Simulation summary

r²SCAN run on GaN (gallium nitride), Wᵢ defect, q = +4 finished: N Bader charge (one atom, 1.8 Å from the defect center) = -1.36 e, average partial charge from Bader analysis of 4 nitrogen atoms 2.2 Å away from the defect center = -1.59 e, Ga Bader charge (one atom, 2.4 Å from the defect center) = 1.47 e, average partial charge from Bader analysis of 3 gallium atoms 2.6 Å away from the defect center = 1.57 e, Ga Bader charge (one atom, 2.7 Å from the defect center) = 1.56 e, N Bader charge (one atom, 2.8 Å from the defect center) = -1.61 e